Simulation summary

| Formula | Symmetry | Case | Functional | Remark | N_unpaired (q = +4) | N_unpaired (q = +3) | N_unpaired (q = +2) | N_unpaired (q = 0) | N_unpaired (q = -1) | N_unpaired (q = -2) |
|---|---|---|---|---|---|---|---|---|---|---|
| Ge4Se3S | P-1 | interstitial titanium (Ti(i)), an ordered alloy | r²SCAN+rVV10 | the spin is unsure; a lower state may be missing | 0.0 | 1 | 2 | 2 | 1 | 2 |